compound, system, theory, remark, result
Hf(NH)F₃* → Hf(HF)NF₂* on Hf/N-terminated HfN(100), -, rev-vdW-DF2, "this method missed its lab check; probably too high; no saddle, and the path may rise further", energy of the proposed path's top above the adsorbed reactant 3.00 eV
reaction Al(C2H5)2(dmap)* → Al(C2H5)2* + dmap* on Al/Cu-terminated η2-CuAl(001) (axes b < c < a), dmap: 1-dimethylamino-2-propoxide, r2SCAN+rVV10//rev-vdW-DF2, the same calculation in rev-vdW-DF2 missed its lab check; no saddle was found on the path, energy of the proposed path's top above the adsorbed reactant 0.99 eV; energy of the proposed path's top relative to the gas-phase reactant -1.39 eV
the reaction N2O* → N2* + O* on Rh(111) precovered with 1.9 (EtCp) per nm², 1.57 nm² cell, optB88-vdW//rev-vdW-DF2, the same calculation in rev-vdW-DF2 missed its lab check on clean surfaces' barriers; no saddle was found on the path, energy of the proposed path's top above the adsorbed reactant 0.00 eV; energy of the proposed path's top above the separately adsorbed products 2.26 eV; energy of the proposed path's top relative to the gas-phase reactant -0.94 eV
the reaction Ru(cymene)(chd)* → Ru(chd)* + cymene* on Ru(10-15) precovered with 11.8 H per nm², "1.69 nm² cell, chd: 1,3-cyclohexadiene, cymene: p-cymene", r2SCAN+rVV10//rev-vdW-DF2, "the same calculation in rev-vdW-DF2 missed its lab check on clean surfaces' barriers; an adsorbate's ring lies on the surface, and has nearly left its metal; an adsorbed state may be short-lived; it may split as it lands; the barrier may be far too high, as the path may not begin at the reactant's lowest pose; the barrier may be far too high, as the top wasn't joined to the reactant; no saddle, as the path falls straight to the products", energy of the proposed path's top above the adsorbed reactant 0.58 eV